Computed values

Crystal; Symmetry; System; Theory; Result
Nb1 Pt1 S4; #164; Cl atom occupying a S lattice site (next to 3 Nb), 1 in 16; r²SCAN+D3(BJ); "lattice constant a 3.488 Å; lattice constant c 11.07 Å; mean distance from the doped site to its 3 nearest neighbours 2.681 Å; change in volume per atom 0.747 %"
Al2 Cu1 Hf2 Ni3; #156; -; PBEsol; "density of states within about 0.2 eV of the Fermi level 0.453 states/eV per atom; shear modulus (Hill average) 81.58 GPa; Young's modulus (Hill average) 209.8 GPa; elastic constant C11 283.2 GPa; elastic constant C12 112.3 GPa; elastic constant C13 99.66 GPa"
Al3 Ca2 Rh1; #194; -; HSE12s; density of states within about 0.4 eV of the Fermi level 0.419 states/eV per atom
BaSrAg2Zn2; P-3m1; -; HSE06; density of states within about 0.2 eV of the Fermi level 0.535 states/eV per atom